Relaxed structures from a DFT study of an interstitial O2 molecule in amorphous In-Ga-Zn oxide (In:Ga:Zn = 1:1:2)

They can include metastable forms and reference structures, such as a clean host or a free molecule. Learned potentials proposed many of the starting structures, and made any amorphous part.

A periodic cell (Ga18In18O92Zn36, charge -2), relaxed in r2SCAN:
164
Lattice="12.7268 0 0 0 12.7268 0 0 0 12.7268" pbc="T T T"
O 2.651 3.454 0.007
O 5.273 10.038 0.03
In 4.503 2.464 0.44
O 4.525 0.322 0.591
Zn 10.334 9.358 0.627
O 8.187 9.062 0.724
Ga 10.559 2.475 0.756
Ga 2.162 5.041 0.818
O 3.582 6.258 0.795
Zn 7.79 0.996 0.856
Zn 8.298 10.997 0.935
O 11.169 0.47 1.034
O 7.909 5.027 1.035
Ga 9.69 5.613 1.007
In 5.724 5.841 0.966
O 12.139 8.63 0.961
Zn 0.48 0.42 1.131
O 11.002 4.32 1.094
O 1.045 11.356 1.17
O 0.63 2.248 1.575
Zn 2.613 7.866 1.611
O 6.423 2.018 1.769
In 5.283 9.628 2.125
O 8.65 12.448 2.208
Zn 7.906 7.872 2.267
O 9.488 6.76 2.41
O 5.896 7.662 2.353
O 10.591 10.48 2.358
O 3.838 2.453 2.539
Zn 7.183 3.706 2.455
O 1.527 4.731 2.481
O 6.156 11.406 2.537
Ga 10.486 12.344 2.526
O 3.297 9.827 2.634
Ga 2.108 11.242 2.621
In 4.997 0.529 2.656
O 10.563 2.374 2.729
In 12.352 3.796 2.752
O 5.67 4.913 2.849
Zn 12.637 8.791 2.862
Zn 1.988 1.984 3.04
O 2.816 0.079 3.245
O 1.612 7.756 3.248
O 8.166 9.093 3.696
O 11.983 5.538 3.884
Ga 10.512 6.656 3.896
Ga 9.877 9.704 3.871
O 0.902 10.435 3.885
Zn 1.647 5.925 4.008
O 11.603 12.689 3.953
Ga 9.418 2.518 4.125
In 4.39 3.699 4.121
O 8.193 3.839 4.068
O 11.155 8.376 4.07
In 7.457 11.785 4.185
In 5.226 6.72 4.257
O 0.681 2.733 4.381
O 3.552 5.557 4.538
O 8.322 1.039 4.56
O 5.594 0.455 4.657
In 2.581 9.204 4.662
O 4.561 8.599 4.967
O 9.358 11.084 4.985
Ga 12.52 11.47 4.999
Zn 3.583 0.159 5.226
Zn 12.091 1.532 5.17
O 6.935 6.803 5.325
Zn 6.74 1.898 5.439
O 9.786 5.941 5.392
O 3.312 2.115 5.478
Zn 7.861 5.132 5.488
Zn 7.458 8.657 5.483
O 6.681 10.479 5.65
O 3.483 11.016 5.612
O 10.424 2.492 5.713
O 5.752 3.517 5.687
O 0.634 0.088 5.927
O 1.211 5.325 5.895
Zn 11.949 5.451 5.86
Ga 4.979 10.08 6.13
O 11.76 10.184 6.061
In 1.761 3.349 6.236
Zn 9.225 0.848 6.295
O 1.637 8.351 6.285
Ga 12.722 8.859 6.888
Zn 2.16 6.604 6.996
Zn 9.618 6.879 7.027
O 11.709 7.315 6.985
O 8.78 8.703 6.981
In 9.849 10.531 7.001
Zn 4.648 2.619 7.057
O 7.757 1.744 7.161
O 10.412 12.476 7.159
Zn 9.777 3.591 7.344
O 8.402 4.962 7.433
O 0.48 2.327 7.523
O 11.515 4.699 7.587
O 3.962 6.566 7.63
Ga 0.856 0.529 7.68
O 3.178 3.65 7.858
O 5.14 9.623 7.903
O 5.11 1.132 8.222
O 0.275 9.593 8.55
O 2.287 12.426 8.511
Ga 6.942 1.005 8.616
Ga 4.026 5.076 8.643
Ga 11.833 6.324 8.603
Zn 5.049 7.837 8.615
Zn 10.674 0.572 8.795
O 1.039 6.569 8.809
O 10.292 2.524 8.948
Ga 7.361 5.283 8.926
O 6.87 7.071 8.934
O 7.399 11.969 8.912
O 5.731 4.399 8.978
O 12.525 0.086 9.122
O 9.993 7.013 9.071
In 8.415 8.454 9.094
In 12.186 3.328 9.16
O 9.844 10.096 9.193
Zn 5.946 10.729 9.189
In 3.759 0.48 9.716
In 1.677 8.415 9.653
Zn 11.553 9.59 9.936
Ga 1.09 11.686 9.944
O 7.276 1.959 10.159
O 11.781 5.262 10.164
O 3.759 8.154 10.15
Zn 5.816 3.151 10.439
O 1.064 3.429 10.422
O 8.346 4.693 10.445
O 3.277 5.314 10.351
O 7.262 9.623 10.422
O 9.738 0.326 10.453
Zn 1.119 5.468 10.542
Zn 9.157 2.246 10.596
O 2.106 10.259 10.554
In 8.55 11.354 10.617
O 4.797 11.6 10.588
Zn 2.938 3.434 10.748
Zn 9.942 5.769 10.657
O 4.26 2.083 10.925
O 12.65 8.289 10.964
O 12.373 11.044 11.099
O 1.972 0.062 11.252
Zn 3.77 9.701 11.448
Zn 4.027 6.755 11.498
In 11.309 12.703 11.733
O 11.446 2.247 11.84
O 0.845 0.772 11.868
O 5.886 7.044 12.047
Zn 7.687 3.978 12.145
Zn 6.792 8.7 12.082
Zn 0.644 2.729 12.245
O 5.72 3.988 12.35
O 10.206 6.691 12.337
O 9.851 10.917 12.26
Ga 5.485 11.865 12.303
O 7.295 12.195 12.347
O 0.928 5.826 12.431
Zn 12.144 7.007 12.408
In 0.763 9.801 12.423
O 8.84 2.396 12.679
O 2.523 8.771 12.724

A periodic cell (Ga18In18O92Zn36, charge -2), relaxed in HSE06:
164
Lattice="12.7268 0 0 0 12.7268 0 0 0 12.7268" pbc="T T T"
O 2.657 3.451 0.017
O 2.512 8.806 0.013
O 5.269 10.05 0.024
In 4.505 2.47 0.44
O 4.551 0.341 0.585
Zn 10.328 9.357 0.637
O 8.18 9.061 0.723
Ga 10.548 2.473 0.779
Ga 2.157 5.038 0.81
O 3.574 6.256 0.789
Zn 7.784 0.992 0.863
Zn 8.294 10.999 0.925
O 7.913 5.038 1.027
Ga 9.696 5.612 1.007
In 5.711 5.841 0.96
O 12.145 8.648 0.963
Zn 0.471 0.418 1.135
O 11.17 0.446 1.061
O 10.995 4.312 1.11
O 1.058 11.358 1.181
O 0.628 2.25 1.583
Zn 2.621 7.865 1.603
O 6.425 2.023 1.775
In 5.28 9.643 2.104
O 8.646 12.439 2.209
Zn 7.9 7.869 2.263
Zn 7.192 3.724 2.446
O 9.487 6.753 2.406
O 5.876 7.682 2.351
O 10.566 10.469 2.363
O 3.852 2.463 2.538
O 1.508 4.745 2.466
O 6.153 11.405 2.54
Ga 10.474 12.324 2.542
In 5.013 0.54 2.645
O 3.313 9.832 2.648
Ga 2.122 11.241 2.624
O 10.563 2.377 2.739
In 12.356 3.796 2.752
O 5.675 4.927 2.832
Zn 12.643 8.78 2.867
Zn 2 1.994 3.036
O 2.834 0.081 3.228
O 1.622 7.762 3.245
O 8.175 9.063 3.704
O 11.962 5.521 3.885
Ga 10.504 6.649 3.893
Ga 9.87 9.689 3.876
O 0.915 10.443 3.891
Zn 1.671 5.924 3.998
O 11.587 12.665 3.969
Ga 9.416 2.502 4.132
In 4.412 3.703 4.108
O 8.181 3.809 4.08
O 11.152 8.366 4.06
In 5.22 6.735 4.246
In 7.448 11.775 4.186
O 0.681 2.736 4.379
O 3.574 5.549 4.508
O 5.599 0.452 4.639
O 8.33 1.013 4.556
In 2.579 9.207 4.663
O 4.533 8.578 4.999
O 9.338 11.059 4.991
Ga 12.525 11.462 5.006
Zn 3.602 0.154 5.199
Zn 12.095 1.525 5.15
O 6.911 6.795 5.321
Zn 6.757 1.888 5.433
O 9.766 5.95 5.383
O 3.307 2.12 5.464
Zn 7.86 5.135 5.485
Zn 7.457 8.648 5.485
O 6.659 10.466 5.624
O 3.481 11.011 5.614
O 10.421 2.472 5.714
O 5.747 3.493 5.668
O 0.621 0.084 5.937
O 1.231 5.318 5.887
Zn 11.967 5.455 5.853
Ga 4.968 10.068 6.13
O 11.759 10.175 6.06
In 1.771 3.348 6.223
Zn 9.232 0.834 6.289
O 1.624 8.346 6.265
Ga 12.717 8.844 6.878
Zn 4.638 2.619 7.044
Zn 2.152 6.613 7.004
Zn 9.62 6.872 7.025
O 11.711 7.299 6.97
O 8.781 8.702 6.986
In 9.856 10.513 6.997
O 7.769 1.738 7.157
O 10.37 12.448 7.192
Zn 9.772 3.58 7.356
O 8.399 4.957 7.438
O 0.514 2.331 7.524
O 11.515 4.697 7.573
O 3.95 6.566 7.648
Ga 0.879 0.532 7.678
O 3.182 3.66 7.84
O 5.149 9.631 7.903
O 5.131 1.152 8.227
O 0.264 9.559 8.539
O 2.306 12.465 8.539
Ga 6.96 1.021 8.62
Ga 4.025 5.071 8.644
Ga 11.833 6.324 8.591
Zn 5.039 7.845 8.609
Zn 10.7 0.562 8.806
O 1.029 6.587 8.815
Ga 7.362 5.294 8.929
O 6.876 7.082 8.934
O 7.391 11.986 8.938
O 10.324 2.517 8.956
O 5.731 4.418 8.988
O 12.544 0.066 9.099
In 12.203 3.341 9.124
O 10 7.021 9.064
In 8.421 8.453 9.087
O 9.839 10.086 9.191
Zn 5.95 10.736 9.194
In 3.793 0.494 9.709
In 1.659 8.431 9.665
Zn 11.567 9.622 9.933
Ga 1.104 11.73 9.978
O 7.3 1.989 10.148
O 11.781 5.254 10.138
O 3.732 8.16 10.153
O 3.27 5.303 10.345
Zn 5.817 3.152 10.433
O 1.042 3.422 10.426
O 7.277 9.618 10.415
O 9.749 0.306 10.457
O 8.34 4.724 10.45
Zn 1.106 5.463 10.537
O 2.089 10.277 10.549
Zn 9.186 2.223 10.615
In 8.554 11.346 10.608
O 4.794 11.613 10.589
Zn 9.95 5.779 10.651
Zn 2.917 3.432 10.765
O 4.257 2.092 10.916
O 12.658 8.315 10.978
O 12.375 11.069 11.115
O 1.959 0.105 11.275
Zn 4.024 6.748 11.483
Zn 3.749 9.71 11.45
In 11.277 12.684 11.773
O 0.838 0.765 11.881
O 11.417 2.212 11.873
Zn 7.691 3.985 12.143
O 5.872 7.048 12.059
Zn 6.79 8.701 12.076
Zn 0.614 2.716 12.242
O 10.225 6.678 12.34
O 9.844 10.911 12.254
Ga 5.49 11.872 12.296
O 7.295 12.193 12.34
O 5.721 3.982 12.357
O 0.93 5.828 12.425
Zn 12.157 7.028 12.414
In 0.758 9.82 12.43
O 8.835 2.397 12.696

A periodic cell (Ga18In18O90Zn36), relaxed in r2SCAN:
162
Lattice="12.7268 0 0 0 12.7268 0 0 0 12.7268" pbc="T T T"
O 2.41 8.798 0.081
O 5.242 10.004 0.112
Zn 10.056 8.799 0.34
In 4.509 2.418 0.408
Zn 7.879 1.101 0.58
O 4.545 0.264 0.661
Zn 1.291 0.413 0.674
Ga 2.146 4.99 0.746
Ga 10.454 2.521 0.769
O 3.543 6.23 0.786
O 8.063 8.892 0.805
O 10.994 4.338 0.985
Ga 9.684 5.628 1.013
In 5.658 5.826 1.007
O 11.967 8.669 1.033
O 7.91 5.031 1.082
Zn 8.346 10.849 1.092
O 9.827 0.591 1.216
O 1.039 11.38 1.234
O 0.763 2.015 1.57
Zn 2.626 7.822 1.634
O 6.557 1.945 1.69
In 5.343 9.63 2.206
Zn 7.182 3.655 2.424
O 1.536 4.715 2.428
O 9.475 6.756 2.425
O 5.81 7.618 2.435
Zn 7.824 7.78 2.432
O 3.917 2.378 2.528
O 9.739 10.977 2.525
O 6.422 11.36 2.564
In 5.122 0.521 2.702
In 12.444 3.763 2.679
O 3.343 9.798 2.698
Ga 2.121 11.191 2.67
O 10.709 2.507 2.754
O 5.696 4.857 2.867
Zn 12.619 8.734 2.876
Zn 2.032 1.887 3.046
Ga 10.209 12.723 2.97
O 2.878 0.013 3.284
O 1.571 7.73 3.254
O 12.001 5.574 3.852
Ga 10.53 6.715 3.897
O 8.027 9.044 3.854
O 0.871 10.403 3.889
Zn 1.595 5.891 4.007
O 11.018 8.517 3.971
Ga 9.684 9.793 3.952
O 11.659 0.011 4.129
O 8.894 0.781 4.072
Ga 9.547 2.586 4.148
In 4.377 3.662 4.095
O 8.014 3.545 4.228
In 5.152 6.68 4.34
O 0.741 2.739 4.365
O 3.493 5.488 4.492
In 7.283 11.655 4.507
O 5.964 0.556 4.586
In 2.523 9.133 4.682
O 4.464 8.51 5.114
Ga 12.575 11.444 5.074
O 9.198 11.083 5.237
Zn 2.972 0.067 5.339
Zn 12.223 1.605 5.333
O 9.747 5.923 5.335
Zn 6.856 2.105 5.357
O 6.885 6.732 5.363
O 3.276 2.014 5.472
Zn 7.842 5.099 5.498
O 3.379 10.958 5.633
O 5.651 3.544 5.733
Zn 7.377 8.569 5.659
O 10.451 2.481 5.752
Zn 11.95 5.436 5.839
O 1.204 5.332 5.936
O 6.526 10.343 5.891
O 0.91 12.668 6.002
Zn 9.447 0.616 6.059
O 11.723 10.167 6.067
In 1.81 3.37 6.215
O 1.581 8.35 6.334
Ga 4.793 9.993 6.282
O 7.883 1.441 6.863
Ga 12.668 8.842 6.932
Zn 4.601 2.49 7.004
Zn 9.615 6.85 7.003
O 11.671 7.281 6.952
O 8.794 8.674 7.048
Zn 2.084 6.631 7.103
In 9.888 10.51 7.166
O 0.4 2.248 7.331
O 10.535 12.455 7.284
Zn 9.764 3.535 7.367
O 8.383 4.897 7.418
O 11.493 4.691 7.565
O 3.91 6.527 7.667
Ga 0.873 0.491 7.778
O 3.164 3.545 7.883
O 5.191 1.002 8.073
O 4.88 9.624 8.068
Ga 7.027 0.879 8.396
Ga 4.01 5.006 8.626
Ga 11.807 6.326 8.608
O 0.166 9.606 8.581
Zn 4.933 7.808 8.703
O 2.277 12.592 8.79
Ga 7.319 5.313 8.88
O 0.973 6.672 8.88
O 6.803 7.093 8.889
O 7.423 11.86 8.869
Zn 10.667 0.491 8.985
O 10.299 2.486 8.983
In 12.206 3.297 9.034
O 5.723 4.386 8.972
O 9.978 6.986 9.065
In 8.403 8.406 9.139
Zn 5.949 10.65 9.208
O 12.55 0.251 9.252
O 9.821 10.087 9.293
In 3.984 0.439 9.677
In 1.595 8.598 9.739
O 7.281 1.917 9.9
Zn 11.576 9.82 10.045
O 11.756 5.224 10.156
O 3.62 8.199 10.249
O 3.232 5.245 10.327
Zn 5.876 3.111 10.396
O 1.013 3.372 10.377
O 8.309 4.796 10.407
Ga 1.099 12.134 10.389
Zn 9.076 2.241 10.502
Zn 1.104 5.438 10.507
O 7.23 9.56 10.469
O 9.677 0.277 10.627
In 8.49 11.294 10.642
Zn 2.912 3.336 10.689
Zn 9.953 5.777 10.658
O 4.889 11.579 10.662
O 2.001 10.504 10.759
O 4.324 2.057 10.898
O 12.586 8.431 11.055
O 12.312 11.281 11.342
Zn 3.964 6.696 11.474
O 1.725 0.693 11.576
Zn 3.657 9.737 11.575
O 5.822 6.969 12.041
Zn 0.732 2.451 12.108
Zn 7.632 4.166 12.092
Zn 6.694 8.637 12.114
In 10.904 12.492 12.244
O 11.627 1.771 12.271
O 5.704 3.967 12.349
O 9.761 10.635 12.302
O 8.852 2.617 12.448
O 0.93 5.838 12.39
O 10.191 6.81 12.365
Zn 12.208 7.044 12.433
Ga 5.533 11.809 12.389
In 0.649 9.839 12.541
O 7.366 12.103 12.493
O 2.647 3.398 12.686
